crystal	space group	method	remark	net moment [μB/atom]
tetragonal O4 Pb1 Zr1	I4₁/a	DFT (r2SCAN)	-	0.00
tetragonal B4 Ca3 N3 Ni4	I4/mmm	DFT (r2SCAN)	-	0.00
NaNd5Se8	I-4	r2SCAN+rVV10	4f moments left out	0.00
hexagonal Ag1 Er1 Mg1	P6̄2m	DFT (r2SCAN)	4f moments left out	0.00
TmAG (Tm₃Al₅O₁₂)	-	DFT (r2SCAN)	4f moments left out	0.00
hexagonal C1 Hf1 In1 Nb1	P6₃mc	DFT (r2SCAN)	-	0.00
orthorhombic B2 Ru1	Pmmn	DFT (r2SCAN)	-	0.00
orthorhombic O5 V2	Pnma	r2SCAN+rVV10	-	0.00
monoclinic Ba1 Ga2 O4	P2₁/m	DFT (r2SCAN)	-	0.00
CaRhAs2	Pnma	r2SCAN+rVV10	-	0.00
trigonal Ga1 Lu2 Pd3	P3̄m1	DFT (r2SCAN)	-	0.00
filled skutterudite SrFe₄As₁₂	-	DFT (r2SCAN)	the magnetic order is undecided	0.00
orthorhombic Mn1 Ni2	Cmmm	DFT (r2SCAN)	the magnetic order is undecided	1.62
HfZrC2	P4/mmm	r2SCAN+rVV10	-	0.00
tetragonal B2 Mn1 Ta2	P4/mbm	DFT (r2SCAN)	-	0.00
monoclinic Ag1 Cs1 Te3	C2/c	r2SCAN+rVV10	-	0.00
rhombohedral Mg4 S1 Se2 Te1	R3̄m	r2SCAN+rVV10	-	0.00
tetragonal O2 Pr2 Sb1	I4/mmm	DFT (r2SCAN)	4f moments left out	0.00
tetragonal ordered Ga₀.₂Al₀.₈Sb	I4̄	r2SCAN+rVV10	-	0.00
monoclinic Bi4 P6 Se18	P2₁/c	r2SCAN+rVV10	-	0.00
rhombohedral ordered ZnTe₀.₇₅Se₀.₂₅	R3m	DFT (r2SCAN)	-	0.00
orthorhombic Al1 Se6 Y3	Cmc2₁	r2SCAN+rVV10	-	0.00
rhombohedral Ga10 Mg1 O16	R3m	DFT (r2SCAN)	-	0.00
orthorhombic As2 Cd1 Sr2	Cmc2₁	DFT (r2SCAN)	-	0.00